Calculations on the reaction [C4H9S]* + InMe3 → Me* + [C4H9S]InMe2 (InMe3 = trimethylindium) at a full inhibitor layer of butanethiol (bound by BuSH → C4H9S* + ½ H2; 5.6 per nm²) on clean (100) surface of TiN (1.78 nm² cell) with optB88-vdW//r2SCAN+rVV10 (remark: not checked against measurements; from a constrained structure, not a true saddle; its electronic state is in doubt; the constraint may raise the top; the reference layer relaxed to a lower form) yield an activation barrier (from the adsorbed state) of 2.13 eV.
Calculations on the reaction N-H* + Ru(tmm)(CO)3 → N-Ru(CO)3(tmm·H)* (Ru(tmm)(CO)3 = tricarbonyl(trimethylenemethane)ruthenium) on aminated m-HfO2(001) slab carrying bridge-bonded NH2 (3.8 nm⁻²) and bridge-bonded OH (3.8 nm⁻²) (1.06 nm² cell) with HSE06-D3(BJ)//r2SCAN+rVV10 (remark: r2SCAN+rVV10 missed its lab check on barriers; a lower, reacted state exists; the slab has a lower form) yield an activation barrier (from the adsorbed state) of 1.64 eV.